r2SCAN+rVV10 predicts that the reaction Ge-O + HBr → Ge-Br + H-O of one molecule with one Ge-O bond in amorphous GeO2 (at one 1.75 Å bond picked for a low transition state, with the attacked Ge bonded to 4 O, and the leaving O to 2 Ge at an angle of 127° to the bond) (remark: barely checked against measurements; a learned potential made the glass; probably about 0.2 eV too low, to judge by coupled cluster on molecules; the highest of 2 saddles) has a transition-state energy (relative to the free gas and the empty glass) of -0.06 eV and an activation barrier (from the molecule's lowest state beside the bond) of 0.46 eV. HSE06 ΔSCF on r2SCAN+rVV10 geometries predicts that a C atom (in C4H10Al; bonded to 3 H and C; one of 2 alike) of reacted AlEt3 (split into C4H10AlCl (with Cl from the slab, with no bond to the surface) and C2H5 (on Si)) on Si0.5Ge0.5(100)-(2×1) with the dangling bond of every dimer atom saturated by one Cl (surface coverage 0.82 nm⁻²) (remark: its lab check passed, but had no case like this; one random arrangement of the alloy; other products may be lower) has a core-level C 1s binding energy (from the vacuum level of the adsorbate-free surface, calibrated to one measured line) of 289.17 eV. r2SCAN gives MgZnO2 (Pmc21) with 12.5% of the Zn sites occupied by Sb (2.6×10²¹ cm⁻³) (ordered alloy, neutral dopant supercell, cell not relaxed after doping (undoped r2SCAN lattice), m site, no spin-orbit) (remark: not checked against measurements; the host is distorted throughout the cell; another form is close in energy, and other methods may prefer it) a calculated mean energy of the second-lowest majority-spin impurity band in the gap (above the valence band edge) of 3.03 eV, a calculated bottom of the second-lowest majority-spin impurity band in the gap (above the valence band edge) of 2.78 eV, a calculated top of the second-lowest majority-spin impurity band in the gap (above the valence band edge) of 3.19 eV, a filling of the second-lowest majority-spin impurity band in the gap of 100 %, a share on Sb of the second-lowest majority-spin impurity band in the gap of 50 % and a share on Sb's neighbors of the second-lowest majority-spin impurity band in the gap of 30 %. HSE06 predicts that an O atom (bonded to 1 P at 1.69 Å, 1 Ge at 1.93 Å and 1 Hf at 2.30 Å; bonded to the added P; 0.1 Å into the amorphous HfO2 from the interface) at a Ge dangling bond (backed by two Ge and one O) with P in place of the Ge (charge 0; 0.3 Å into the Ge from the interface) in a stack of HfO2/Ge(001) interface (remark: one small model of the interface; includes a wider rearrangement of the stack) has an intrinsic-atomic-orbital (IAO) charge of O (ground state) of -0.77 e. transition-state theory on r2SCAN+rVV10 predicts that the reaction O-Zr(C5H5)(NMe2)2* + H2O → O-Zr(C5H5)(NMe2)(OH)* + HNMe2 (co-reactant's ligand exchange; following O-H* + ZrCp(NMe2)3 → O-Zr(C5H5)(NMe2)2* + HNMe2; the grafted Zr is bonded to two O and one OH of the surface) on hydroxylated monoclinic-phase HfO2(001) at 7.6 bridging OH per nm² (cell area 1.06 nm²) (remark: this method missed its lab check on barriers; a higher saddle may lie on the way; the barrier may be largely the molecule's release from another site) has a log10 of the rate constant of crossing the barrier in s⁻¹ (from the adsorbed state, 400 °C) of 6.8. r2SCAN-D4/SMD//B3LYP-D4 with no outer waters gives the aqueous conversion of [FeCl3(OH)(H2O)]⁻ (trigonal bipyramidal, sextet) to [FeCl3(OH)]⁻ (tetrahedral, sextet) (balanced by liquid water) (remark: not checked against measurements) a standard Gibbs energy change at 25 °C of -21.1 kJ/mol. PBEsol gives a random distribution of W on the Rh sublattice of AlRh (Pm-3m) (c = 6.1/100 per lattice site, or 12% relative to Rh sites only) a shortest distance from W to the nearest W of 2.46 Å, a shortest distance from W to the nearest Rh of 2.96 Å, a shortest distance from W to the nearest Al of 2.52 Å, a shortest distance from Rh to the nearest Rh of 2.90 Å, a shortest distance from Rh to the nearest Al of 2.42 Å and a shortest distance from Al to the nearest Al of 2.75 Å. RPBE predicts that Al_3 cluster on the clean TiC(100) surface (best structure from the search, no reaction with the substrate) (remark: the same calculation in r2SCAN+rVV10 missed its lab check) has a binding energy per atom against isolated adatoms (positive if bound) of 0.41 eV, an energy to detach one atom as an isolated adatom of 0.88 eV, an energy per atom relative to the bulk metal of 0.48 eV and a binding energy per atom against free atoms (positive if bound) of 2.67 eV. r2SCAN gives a Zn atom (bonded to 5 O; 2.82 Å from the defect) at an O vacancy holding one H (charge -1; as H on metal; the missing O was bonded to 2 Ga and 1 Zn; nearest metals Ga at 1.5 Å, Ga at 1.6 Å, Zn at 2.0 Å, Ga at 3.5 Å and Zn at 3.5 Å) in amorphous In-Ga-Zn oxide (In:Ga:Zn = 1:3:2) (remark: not checked against measurements; a learned potential made the glass; metals trap two of the electrons, and in HSE06 such forms are almost never as stable as charge +1; without the cell's charged background, about 0.2 eV higher per unit of positive charge; with the core hole its sign may differ) an initial-state Zn 1s binding-energy shift (relative to its element's mean in the defect-free film) of 0.04 eV and an initial-state Zn 1s binding-energy shift (relative to the same atom without the defect) of -0.03 eV. RPBE//r2SCAN+rVV10 predicts that the etch step *AlBr2 + *Br → AlBr3(g) (the Al is an adatom, and takes Br from the terrace) on RuAl(110) with 1.0 Br per nm² on its terrace (1.00 nm² supercell) (remark: not checked against measurements; its electronic state is in doubt; r2SCAN+rVV10's magnetism here may be an artefact; the initial surface has a lower form) has a reaction energy (to the separated products) of 1.64 eV and a reaction energy (to the adsorbed product in its lowest form found) of 0.15 eV. r2SCAN predicts that Al occupying Si sites at the coincidence-lattice interface of tetragonal WSi2(110) against N-terminated TiN(111) (solute coverage 1 atom per 0.71 nm², 4:9 coincidence cell, 0.2° rotation, TiN strained 1.2% and 0.4%) (remark: not checked against measurements; an idealized interface, with no sites tried inside the TiN; may not be fully relaxed; the fracture surfaces are metastable) has a free-surface segregation energy from a substitutional site in bulk WSi2 (negative if bound) (solute on the WSi2 fracture surface) of -0.27 eV. vdW-DF2 predicts that SiH2I2 on unpassivated, bare Pd(111) (coverage 0.95 per nm², reacted: split into SiH (on Pd), H (on Pd) and 2 × I (on Pd), 1 Si-H and 2 I-Si bonds opened) has a shortest bond from adsorbate Si to surface Pd of 2.29 Å. r2SCAN predicts that a Zn atom (bonded to 5 O; 3.90 Å from the defect) at an O vacancy (charge 0; the missing O was bonded to 3 In and 1 Ga; nearest metals In at 1.5 Å, Ga at 1.8 Å, In at 2.3 Å, In at 2.4 Å and Zn at 3.0 Å) in a-InGaZnO (In:Ga:Zn = 3:1:2) (remark: not checked against measurements; a learned potential made the glass; it may ionize in a larger cell; with the core hole its sign may differ) has an initial-state Zn 1s binding-energy shift (relative to its element's mean in the defect-free film) of -0.11 eV and an initial-state Zn 1s binding-energy shift (relative to the same atom without the defect) of 0.03 eV. PBE0-D3(BJ)//ωB97X-D3(BJ) gives the gas-phase reaction of TiF4 with CH3C(O)OH to form Ti(CH3C(O)O)F3 by proton transfer and HF elimination (remark: the same calculation in ωB97M-V missed its lab check on transition metals' reaction enthalpies) a reaction enthalpy at 298 K of 25.4 kJ/mol. HSE06 on r2SCAN geometries gives a Zn atom (bonded to 4 O; 3.74 Å from the defect) at an O vacancy with one H 2.7 Å away (charge -1; as H on metal; the missing O was bonded to 1 In, 1 Ga and 1 Zn; the metals nearest to the vacant site are Ga at 1.6 Å, Zn at 1.7 Å, In at 2.3 Å, Zn at 3.2 Å and Zn at 3.7 Å) in a-InGaZnO (In:Ga:Zn = 5:1:6) (remark: such values missed their lab check; a learned potential made the glass; it may ionize in a larger cell; metals trap two of the electrons, and in HSE06 such forms are almost never as stable as charge +1) a quadrupole coupling C_Q of ⁶⁷Zn of 29.0 MHz. r2SCAN+rVV10 gives an adsorbed Ti monomer on compressively strained Ta(110) (1.5%, biaxial) (remark: this method missed its lab check on metal adatoms; functionals disagree on its spin) an adsorption energy from the free atom (negative if bound) of -4.667 eV.